First-principles data

formula & symmetry & functional & result \\
\hline
Au$_{2}$Ca$_{5}$Ga$_{2}$ & Cmce, No. 64 & r²SCAN & smallest gallium–gallium separation d$_{min}$ 2.53 Å; nearest-neighbour bond length d(Ca–Au) 3.04 Å \\
Hg2OCl & C2/c & r2SCAN+rVV10 & nearest-neighbour bond length d(Hg–O) 2.01 Å; nearest-neighbour bond length d(Hg–Cl) 2.50 Å \\
N$_{4}$PdZr$_{6}$ & Cmcm, No. 63 & r²SCAN & nearest-neighbour bond length d(Zr–N) 2.21 Å; nearest-neighbour bond length d(Pd–Zr) 2.69 Å \\
Cl$_{2}$Re$_{3}$Se$_{4}$Tl & P$\bar{1}$, No. 2 & r2SCAN+rVV10 & nearest-neighbour bond length d(Re–Cl) 2.42 Å; nearest-neighbour bond length d(Re–Se) 2.51 Å; nearest-neighbour bond length d(Tl–Cl) 3.07 Å \\
Al$_{3}$NiZr & P2$_{1}$/m, No. 11 & r²SCAN & nearest-neighbour bond length d(Ni–Al) 2.32 Å; nearest-neighbour bond length d(Zr–Al) 2.88 Å \\
BaNiIrO6 & P312 & r2SCAN+U & nearest-neighbour bond length d(Ni–O) 1.87 Å; nearest-neighbour bond length d(Ir–O) 1.92 Å; nearest-neighbour bond length d(Ba–O) 2.65 Å \\
As$_{4}$Ni$_{4}$Sc$_{3}$ & Immm, No. 71 & r²SCAN & nearest-neighbour bond length d(Ni–As) 2.34 Å; nearest-neighbour bond length d(Sc–As) 2.73 Å \\
AgS$_{3}$Ta & P2$_{1}$/m, No. 11 & r2SCAN+rVV10 & nearest-neighbour bond length d(Ag–S) 2.44 Å; nearest-neighbour bond length d(Ta–S) 2.45 Å \\
GaGeLaZn$_{2}$ & P4/nmm, No. 129 & r²SCAN & nearest-neighbour bond length d(Zn–Ge) 2.47 Å; nearest-neighbour bond length d(Zn–Ga) 2.54 Å; nearest-neighbour bond length d(La–Ge) 3.28 Å \\
B$_{4}$Ir$_{3}$La$_{2}$Pd$_{2}$ & Fmmm, No. 69 & r²SCAN & nearest-neighbour bond length d(Ir–B) 2.13 Å; nearest-neighbour bond length d(Pd–B) 2.29 Å; nearest-neighbour bond length d(La–B) 2.93 Å \\
PPt$_{2}$Sr & P6$_{2}$22, No. 180 & r²SCAN & nearest-neighbour bond length d(Pt–P) 2.31 Å; nearest-neighbour bond length d(Sr–Pt) 3.16 Å \\
C$_{6}$H$_{4}$Cl$_{3}$CsN$_{2}$O$_{3}$ & P2$_{1}$/m, No. 11 & r2SCAN+rVV10 & nearest-neighbour bond length d(Cs–O) 3.09 Å \\
VNi6Ir2 & C2/m & r²SCAN & smallest nickel–nickel separation d$_{min}$ 2.46 Å; nearest-neighbour bond length d(V–Ir) 2.51 Å \\
CoIr$_{4}$Rh & Cmc2$_{1}$, No. 36 & r²SCAN & smallest iridium–iridium separation d$_{min}$ 2.64 Å; nearest-neighbour bond length d(Co–Ir) 2.66 Å; nearest-neighbour bond length d(Co–Rh) 2.66 Å \\
SrNiRhSb2 & P4/nmm & r²SCAN & nearest-neighbour bond length d(Ni–Sb) 2.59 Å; nearest-neighbour bond length d(Rh–Sb) 2.62 Å; nearest-neighbour bond length d(Sr–Ni) 3.38 Å \\
Cr$_{2}$TaTe$_{6}$ & C2/m, No. 12 & r2SCAN+rVV10 & nearest-neighbour bond length d(Cr–Te) 2.71 Å; nearest-neighbour bond length d(Ta–Te) 2.77 Å \\
AlY & Cmcm, No. 63 & r²SCAN & smallest aluminum–aluminum separation d$_{min}$ 2.63 Å; nearest-neighbour bond length d(Y–Al) 3.13 Å \\
Sr2Pt4Bi3Sb & P-4m2 & r2SCAN+rVV10 & nearest-neighbour bond length d(Pt–Bi) 2.70 Å; nearest-neighbour bond length d(Pt–Sb) 2.73 Å; nearest-neighbour bond length d(Sr–Pt) 3.50 Å \\
I$_{2}$LiO$_{4}$Sb$_{3}$ & Amm2, No. 38 & r²SCAN & nearest-neighbour bond length d(Li–O) 2.11 Å; nearest-neighbour bond length d(Sb–O) 2.15 Å; nearest-neighbour bond length d(Sb–I) 3.42 Å \\
InBr2 & Pnna & r2SCAN+rVV10 & nearest-neighbour bond length d(In–Br) 2.52 Å \\
NiCo2O6 & C2/m & r2SCAN+U+rVV10 & nearest-neighbour bond length d(Ni–O) 1.85 Å; nearest-neighbour bond length d(Co–O) 1.86 Å \\
Fe$_{9}$Hf$_{2}$La & R$\bar{3}$m, No. 166 & r²SCAN & smallest iron–iron separation d$_{min}$ 2.44 Å; nearest-neighbour bond length d(Hf–Fe) 2.88 Å; nearest-neighbour bond length d(La–Fe) 2.91 Å \\
SiSr & Immm, No. 71 & r²SCAN & smallest silicon–silicon separation d$_{min}$ 2.39 Å; nearest-neighbour bond length d(Sr–Si) 3.22 Å \\
Ag$_{3}$K$_{3}$Se$_{8}$Ta$_{2}$ & C2/c, No. 15 & r2SCAN+rVV10 & nearest-neighbour bond length d(Ta–Se) 2.39 Å; nearest-neighbour bond length d(Ag–Se) 2.62 Å; nearest-neighbour bond length d(K–Se) 3.34 Å \\
TaTe$_{2}$ & C2/m, No. 12 & r2SCAN+rVV10 & nearest-neighbour bond length d(Ta–Te) 2.82 Å \\
Bi$_{2}$In & P2$_{1}$/m, No. 11 & r2SCAN+rVV10 & nearest-neighbour bond length d(In–Bi) 2.99 Å \\
Bi2Cu2HfO4Se2 & I4/mmm & r²SCAN & nearest-neighbour bond length d(Hf–O) 2.25 Å; nearest-neighbour bond length d(Bi–O) 2.30 Å; nearest-neighbour bond length d(Cu–Se) 2.49 Å \\
Na$_{3}$Te$_{6}$TiV$_{2}$ & C2/m, No. 12 & r2SCAN+rVV10 & nearest-neighbour bond length d(V–Te) 2.76 Å; nearest-neighbour bond length d(Ti–Te) 2.78 Å; nearest-neighbour bond length d(Na–Te) 3.14 Å \\
B$_{4}$Ru$_{5}$Zn$_{2}$ & Pbam, No. 55 & r²SCAN & smallest boron–boron separation d$_{min}$ 1.90 Å; nearest-neighbour bond length d(Ru–B) 2.16 Å; nearest-neighbour bond length d(Zn–B) 2.47 Å \\
CuSe$_{4}$TlY$_{2}$ & Cmcm, No. 63 & r2SCAN+rVV10 & nearest-neighbour bond length d(Cu–Se) 2.44 Å; nearest-neighbour bond length d(Y–Se) 2.82 Å; nearest-neighbour bond length d(Tl–Se) 3.19 Å \\
AgCuZn$_{6}$ & P4/mmm, No. 123 & r²SCAN & nearest-neighbour bond length d(Cu–Zn) 2.54 Å; smallest zinc–zinc separation d$_{min}$ 2.63 Å; nearest-neighbour bond length d(Ag–Zn) 2.72 Å \\
Ir$_{2}$Sb$_{2}$Sr & P4/nmm, No. 129 & r²SCAN & nearest-neighbour bond length d(Ir–Sb) 2.62 Å; nearest-neighbour bond length d(Sr–Sb) 3.47 Å \\